We ran r2SCAN meta-GGA on RbNaMgO2 (C2/c) and found that its min. Rb–1NN distance is 2.943 angstrom and its maximum first-shell bond length around rubidium is 3.240 angstrom.